Computed values

Task: estimate the RPBE result for F solute at the (20-21)[1-210] symmetrical tilt grain boundary in hcp Ru (one segregated atom for every 0.72 nm² of boundary) (remark: the same calculation in r2SCAN missed its lab check).
Answer: segregation energy at the most stable site, relative to a substitutional site in bulk Ru (negative = favorable segregation) -1.53 eV